Formula, Space group, Case, Theory, Remark, Result
PO adsorbed on Al-terminated Al3Ti(110), -, -, rev-vdW-DF2, -, shortest bond from adsorbate O to surface Al 1.87 Å; shortest bond from adsorbate O to surface Ti 2.21 Å; shortest bond from adsorbate P to surface Al 2.42 Å; shortest bond from adsorbate P to surface Ti 2.55 Å; O-P bond length within the adsorbate 1.72 Å
gaseous RuO⁺, -, "doublet, cation of: ruthenium monoxide", r2SCAN-D4//ωB97X-D3(BJ), a ground state's spin is unsure, electronic energy of the quartet relative to the doublet -0.39 eV
gas-phase dissociative ionization e⁻ + SnH3(OiPr) → SnH3 + OiPr⁺ (rearranged) + 2 e⁻, -, -, CCSD(T)//ωB97X-D3(BJ), not checked against measurements, thermochemical threshold energy at 0 K 9.11 eV
ZnInGaO₄ (indium gallium zinc oxide), R3m, "platinum atom occupying a zinc lattice site, ordered host, defect charge +2, spin moment 2 μ_B per defect, carrier scattering of phonons omitted, direction-averaged", r2SCAN + T-matrix and Boltzmann transport, "this method missed its lab check on dopants that give free carriers; the defect's scattering is probably a little low; leaves out scattering by the defect's spin or reorientation; the real, disordered material conducts heat much less well", lattice thermal conductivity at 300 K (1e17 defects/cm³) 24.7 W/(m K); lattice thermal conductivity at 300 K (1e18 defects/cm³) 24.3 W/(m K); lattice thermal conductivity at 300 K (1e19 defects/cm³) 22.0 W/(m K); lattice thermal conductivity at 300 K (1e20 defects/cm³) 14.6 W/(m K); lattice thermal conductivity at 300 K (1e21 defects/cm³) 5.85 W/(m K)
m-hafnium oxide, -, "complex of interstitial lithium and a nitrogen atom occupying an oxygen lattice site, most stable geometry for each charge state", r²SCAN, not checked against measurements, relaxation volume (charge 0) 4.8 Å³; slope of the formation energy with tensile biaxial strain in the (001) plane (charge 0) -73 meV/%; slope of the formation energy with tensile strain under uniaxial stress along [100] (charge 0) -58 meV/%
"thermal ALD of RhAl on Al/Rh-terminated RhAl(110) from [RhCl(CO)2]2, then AlH3(N(CH3)3)", -, "doses: 10 Pa for 2 s then 100 Pa for 10 s, with 5 s purges", a mean-field microkinetic model on rev-vdW-DF2 (worse than guessing on published processes), "this model missed its lab check; growth from the precursor alone may be false; the model has no sink for the precursor's carbon, so any that stays limits growth; growth, off the film's composition, with solid C favoured; the co-reactant alone keeps depositing its own metal", net Al growth per cycle (100 °C) 14 atoms/nm²; net Rh growth per cycle (100 °C) 0.78 atoms/nm²
the reaction SiH3N(C(CH3)(NCH(CH3)2))(CH(CH3)2)* → SiH2N(C(CH3)(NCH(CH3)2))(CH(CH3)2)* + H* on Ni/Si-terminated NiSi(111), -, -, harmonic transition-state theory on RPBE//rev-vdW-DF2, -, "log10 of the backward rate constant in s⁻¹ (300 °C, per site at unit coverages) -3.8; log10 of the reaction probability per collision from the gas (300 °C) -16.3"
pristine Ru(0001), -, "tetrakis(tert-butoxo)hafnium adsorbed on a full inhibitor layer of trimethoxy(propyl)silane (bound by Si(nPr)(OMe)3 → SiC6H15O3* + ½ H2; 1.9 per nm²), A = 1.57 nm² per cell", optB88-vdW//r2SCAN+rVV10, not checked against measurements, molecular adsorption energy (negative if bound) -1.33 eV
atomic Mo adsorbed on Mo(321) precovered with 5.4 F per nm², -, 1.11 nm² cell, rev-vdW-DF2, -, net Bader charge on the adsorbate 0.34 e; work function change on adsorption -0.18 eV; highest harmonic wavenumber of the adsorbate 234 cm-1
glassy TiO₂, -, "one Ne atom, lowest-energy interstitial site of one cell, centre 2.33 Å from the nearest pristine host atom, shortest contact with the host Ne···O 2.44 Å, static configuration", r2SCAN+rVV10, a learned potential made the glass, Bader charge of Ne -0.04 e; largest displacement of an atom of the glass 0.12 Å; strain energy of the glass 0.05 eV
the first transition state in the aqueous cleavage of the Ga-As bond of Ga(OH)2(H2O)-AsH2 (a cluster model of GaAs) by HF2⁻, -, "3 further explicit waters, etchant at 1 mol/L, a path on which the metal first binds the new group; at this point: Ga-F forms", B3LYP-D4/C-PCM, -, Ga-As distance (bond to the leaving group) 2.423 Å; magnitude of the imaginary frequency 100 cm-1; Ga-F distance (forming bond) 2.667 Å; angle between the forming bond and the bond to the leaving group 85 degrees
Cu₂O(100) with 5.6 bridging OH/nm² (model of native copper oxide), -, "tetrakis(dimethylamido)hafnium adsorbed on a full inhibitor layer of 3-hexyne (bound by hexyne + H* → C6H11*; 2.8 per nm²), less one molecule per cell,, A = 1.43 nm² per cell", transition-state theory on optB88-vdW//r2SCAN+rVV10, not checked against measurements; with estimated vibrations, Arrhenius activation energy of molecular desorption (250 °C) 0.95 eV; log10 of the rate constant of molecular desorption in s⁻¹ (150 °C) 7.7; log10 of the rate constant of molecular desorption in s⁻¹ (250 °C) 9.9; log10 of the rate constant of molecular desorption in s⁻¹ (350 °C) 11.4
"antiparallel two-layer stack with HfSe₂ below, SnSe₂ above and atomic planes ordered AbC BaC from the bottom up", -, "stacking sequence read from the bottom up, capital letters denote anions, lattice-matched by strain", r2SCAN+rVV10, not checked against measurements, valence band maximum relative to the vacuum above (at Γ) -6.043 eV; share of the valence band maximum on layer 1 from the bottom 98 %; share of the valence band maximum on layer 2 from the bottom 2 %; conduction band minimum relative to the vacuum above (at M) -5.220 eV; share of the conduction band minimum on layer 1 from the bottom 23 %; share of the conduction band minimum on layer 2 from the bottom 77 %
gas-phase oxygen transfer RhCp + N2O → RhOCp + N2, -, -, transition-state theory with Eckart tunneling on CCSD(T)//ωB97X-D3(BJ), "the same calculation in ωB97M-V missed its lab check on rates; needs a change of spin, so may be far slower; overstated, as the saddle lies below the reactants; its basis overbinds saddles with such heavy atoms, so the barrier is probably too low", "log10 of the rate constant in cm³ molecule⁻¹ s⁻¹ (100 °C, triplet path, high-pressure limit) -9.4; log10 of the rate constant in cm³ molecule⁻¹ s⁻¹ (200 °C, triplet path, high-pressure limit) -9.4; log10 of the rate constant in cm³ molecule⁻¹ s⁻¹ (300 °C, triplet path, high-pressure limit) -9.4; log10 of the rate constant in cm³ molecule⁻¹ s⁻¹ (400 °C, triplet path, high-pressure limit) -9.4"
cleavage of the SiHF₂–I bond in gas-phase SiHF₂I, -, -, ωB97M-V//ωB97X-D3(BJ), not checked against measurements, bond dissociation energy at 0 K 3.33 eV
α-Al2O3, R-3c, "Si on Al's site next to a vacancy of Al, charge 0, spin 1, about C1 symmetry, nucleus: Al with 6 O at 1.84 to 1.99 Å, 1.87 Å from the atom with the most spin, mean of 2 alike", DD-PBE0 on HSE06 geometries, -, quadrupole coupling eQVzz/h of ²⁷Al -1.94 MHz; net spin on the atom (in its Voronoi cell) -0.004 electrons
bare (110) face of RuAl, -, "surface Ru atom (bonded to H, 6 Al and 4 Ru, and to C of the adsorbate; level with the adsorbate-free surface's top heavy atom; one of 2 alike) beside intact adsorbed CoCp2, at a coverage of 1.00/nm²", PBEsol ΔSCF on r2SCAN+rVV10 geometries, "its lab check passed, but had no case like this; partly dissociated, with a bond stretched by over 18%; at best metastable, as a reacted form is lower", core-level Ru 3d5/2 binding-energy shift (relative to the substrate's own line) 0.28 eV
monoclinic P21/c ZrO₂ co-doped with Y (6.25%) and Nb (6.25%) on the cation sublattice, -, "epitaxially strained to the (001) plane of the polar phase at 0% biaxial strain, in its own lowest-energy orientation, single Zr₂₈Y₂Nb₂O₆₄ SQS", r2SCAN+rVV10, -, density 5.864 g/cm³; effective polar phonon frequency 342 cm-1
an isolated pair of neutral S and Tl atoms, -, lowest electronic state found, scalar-relativistic r2SCAN, -, highest occupied orbital energy (1.3 Å apart) -4.28 eV; highest occupied orbital energy (1.4 Å apart) -4.56 eV; highest occupied orbital energy (1.5 Å apart) -4.87 eV; highest occupied orbital energy (1.6 Å apart) -5.19 eV; highest occupied orbital energy (1.8 Å apart) -5.78 eV; highest occupied orbital energy (2 Å apart) -6.24 eV
methyl-terminated OSG (SiCOH) with Me/Si ≈ 0.67 (Si₂₇C₁₈O₄₅H₅₄ cell), -, "reaction Si-O + H2 → Si-H + H-O of one molecule with one Si-O bond, attack at the Si of one SiO3C1 unit, 1.64 Å bond picked for low saddle-point energy, leaving O shared by 2 Si with a bridging angle of 127°", r2SCAN+rVV10, this method missed its lab check on reaction energies; the glass is a bond-switching model, "reaction energy (from the free gas and the empty glass, negative if favourable) 1.07 eV"
isolated P⁰–Tl⁰ atom pair, -, "spin-polarized (unrestricted), lowest state found", scalar-relativistic r2SCAN, -, net number of unpaired spins (0.8 Å apart) 0.00; net number of unpaired spins (0.9 Å apart) 0.00; net number of unpaired spins (1 Å apart) 0.00; net number of unpaired spins (1.1 Å apart) 0.00; net number of unpaired spins (1.2 Å apart) 0.00; net number of unpaired spins (1.3 Å apart) 0.00
"(001) face of silicon (2×1 structure, rest of the surface covered with H)", -, "band of the Ge-H stretch of GeH2 bonded to two Si (the higher in wavenumber of 2 such; one mode per cell) at the reacting site before the step Cl* + H* → HCl(g) (with one atom from each of two neighbouring top atoms that aren't dimerised (GeH-Cl and GeH-H); each site atom also has an outer H), in-plane cell area of 2.4 nm²", GGA-PBEsol, -, harmonic wavenumber 2067 cm-1
amorphous phase of In-Ga-Zn-O with 2:1:2 cation stoichiometry, -, "H atom (neighbours Zn at 1.57 Å (which has 3 O), Zn at 1.74 Å (3 O); nearest O at 2.23 and 2.72 Å) at an O vacancy holding one H (charge -1; as H on metal; the missing O was bonded to 1 In, 1 Ga and 2 Zn; nearest metals Ga at 1.5 Å, In at 1.9 Å, Zn at 2.2 Å, In at 3.0 Å and In at 3.6 Å)", LAK on r2SCAN geometries, "such values missed their lab check, which had only other elements; a learned potential made the glass; metals trap two of the electrons, and in HSE06 such forms are almost never as stable as charge +1", quadrupole coupling C_Q of ²H 0.068 MHz; field-gradient asymmetry η 0.58
amorphous indium gallium oxide with an atomic In:Ga ratio of 3:1, -, "In atom (bonded to 6 O at 2.05 to 2.34 Å), sample 2, generated by quenching, no defect introduced", LAK on r2SCAN geometries, "such values missed their lab check, which had only other elements; a learned potential made the glass", quadrupole coupling C_Q of ¹¹⁵In 140 MHz
zinc-blende InAs, F-43m, "interstitial Cu, charge +1", r²SCAN, the host's gap nearly or wholly closes in this functional, stretching force constant between Cu and As (the 3 nearest As) 2.2 eV/Å²; stretching force constant between Cu and In (the 3 nearest In) 1.7 eV/Å²
adsorbed BHF on Pt(111), -, -, rev-vdW-DF2, -, net Bader charge on the adsorbate 0.35 e; work function change on adsorption (one adsorbate per 1.29 nm²) -0.03 eV; highest harmonic wavenumber of the adsorbate 2498 cm-1
B-site Mo substitutional in a freestanding hexagonal BN sheet, -, -, HSE, the conduction band edge is a weakly bound state; such values missed their lab check, transition level below conduction band (+1/0) 4.89 eV
an O vacancy near the interface of amorphous Al2O3 on amorphous InGa3Zn2O8, -, "1.7 Å into the amorphous InGa3Zn2O8 from interface 2, total charge +2, reaction: H in the O vacancy + H on a nearby anion → the vacancy + H2", r²SCAN, one path at one site in one model; may include a change elsewhere in the stack; not checked against measurements, reverse barrier 0.87 eV
AlN (aluminum nitride), P6₃mc, "N PKA, wurtzite, coordinated by 4 Al, 192-atom supercell at 0 K, recoil direction about 3° from [112̄0] and 38° from the direction to a bonded neighbor, impact parameter 0.2 Å with the N atom 3.1 Å ahead, single trajectory at a recoil energy of 20.6 eV", PBEsol on r2SCAN geometries, not checked against measurements, energy stored in the relaxed damage 8.49 eV
"InGaZnO₄:Ti (R3m, 11.1% substitution on the Zn site, [Ti] = 1.4×10²¹ cm⁻³)", -, "layered Ga/Zn ordering, periodically repeated neutral impurities, r2SCAN lattice of the pure host crystal, spin-orbit coupling not included", r²SCAN, "not checked against measurements; dopant states pin the Fermi level, so the carrier count is an estimate", "band velocity relative to the undoped band's (corrected for the array's band folding, conduction band, at the level that one electron per dopant would reach) 0.93; spectral weight kept by the unfolded band (conduction band, at the level that one electron per dopant would reach) 85 %; share of the band on Ti (conduction band, at the level that one electron per dopant would reach) 7.8 %; share of the band on the replaced atom before doping (conduction band, at the level that one electron per dopant would reach) 0.8 %"
Ir(111)-(2×2) with 0.25 ML of O in fcc sites, -, "surface Ir atom (bonded to 9 Ir, and to Al of the adsorbate; 1.2 Å below the adsorbate-free surface's top heavy atom) beside reacted AlHMe2 (split into CH3Al (on Ir and O), H (on Ir) and CH3 (on O)), at a coverage of 0.98/nm²", PBEsol ΔSCF on r2SCAN+rVV10 geometries, "its lab check passed, but had no case like this; other products may be lower", "core-level Ir 4f7/2 binding energy (from the Fermi level, calibrated to one measured line) 60.40 eV; core-level Ir 4f7/2 binding-energy shift (relative to the substrate's own line) -0.41 eV"
amorphous SiO₂ surface with an OH density of 4.1 nm⁻², -, "reaction Mo(CO)6 → Mo(CO)5* + CO at a full inhibitor layer of trimethoxy(phenyl)silane (bound by SiPh(OMe)3 + H* → SiC8H11O2* + CH4O; 2.1 per nm²), less one molecule per cell,, 1.45 nm² supercell, gas pressure 10 Pa", transition-state theory on r2SCAN+rVV10, not checked against measurements; one patch of a glass that a learned potential made; the reference layer relaxed to a lower form; the slab has a lower form; with estimated vibrations, "log10 of the net rate per site in s⁻¹, ignoring competing reactions (150 °C) -7.4; log10 of the net rate per site in s⁻¹, ignoring competing reactions (250 °C) -6.0; log10 of the net rate per site in s⁻¹, ignoring competing reactions (350 °C) -5.1"